r2SCAN predicts that a neutral aluminum vacancy defect in AlRhCe in Pnma (Al-rich limit) has an E_form of 2.30 eV.

HSE06 gives a neutral oxygen vacancy defect in BaGe₄O₉ in P321 (O-rich limit) an E_form of 3.47 eV.